First-principles data

At the HSE level, the V_{O}–La_{Hf} pair in ZrHfO₄ in Pc, no. 7 (polar orthorhombic phase, Hf and Zr in alternate (001) planes, charge -2, spin 1/2, on the O site with 2 Hf and 1 Zr at a mean 2.11 Å, about C1 symmetry, nucleus: Zr with 7 O at 2.04 to 2.33 Å, 6.19 Å from the atom with the most spin) (remark: not checked against measurements) shows a quadrupole coupling eQVzz/h of ⁹¹Zr of 35.9 MHz and a field-gradient asymmetry η of 0.21.
At the DD-PBE0 on HSE06 geometries level, the N_{O}–La_{Zr} pair in m-ZrO₂ (charge +3, spin 1/2, on the O site with 3 Zr at a mean 2.09 Å, about C1 symmetry, nucleus: Zr with 7 O at 2.04 to 2.31 Å, 3.08 Å from the atom with the most spin) shows a quadrupole coupling eQVzz/h of ⁹¹Zr of -35.8 MHz and a net spin on the atom (in its Voronoi cell) of 0.010 electrons.
At the HSE level, the V_{Zr}–P_{Si} pair in zircon-type ZrSiO₄ (charge 0, spin 1/2, about C1 symmetry, nucleus: Zr with 8 O at 2.12 to 2.28 Å, 4.22 Å from the atom with the most spin) (remark: this charge is never the stable one) shows a quadrupole coupling eQVzz/h of ⁹¹Zr of 13.3 MHz, a field-gradient asymmetry η of 0.87 and a net spin on the atom (in its Voronoi cell) of 0.000 electrons.
According to r2SCAN on HSE06 geometries, the Zr_{Hf}–N_{O} pair in monoclinic HfO₂ in P2₁/c, no. 14 (charge +2, spin 1/2, on the O site with 3 Hf at a mean 2.08 Å, about C1 symmetry, nucleus: Zr with 6 O at 2.04 to 2.28 Å and 1 N at 2.15 Å, part of the defect, 2.15 Å from the atom with the most spin) has a quadrupole coupling eQVzz/h of ⁹¹Zr of 44.6 MHz and a net spin on the atom (in its Voronoi cell) of -0.008 electrons.
At the PBEsol on HSE06 geometries level, Zr on Si's site next to interstitial K in alpha-quartz SiO2 in P3221 (charge 0, spin 1/2, about C1 symmetry, nucleus: Zr with 4 O at 1.98 to 2.03 Å, part of the defect and with the most spin) (remark: not checked against measurements; this charge is never the stable one) shows a quadrupole coupling eQVzz/h of ⁹¹Zr of -61.8 MHz.
At the r2SCAN on HSE06 geometries level, the Zr_{Al}–Mg_{Al} pair in AlN (charge +1, spin 1/2, about Cs symmetry, nucleus: Zr with 5 N at 2.03 to 2.91 Å, part of the defect, 5.03 Å from the atom with the most spin) shows a quadrupole coupling eQVzz/h of ⁹¹Zr of -14.8 MHz and a net spin on the atom (in its Voronoi cell) of 0.003 electrons.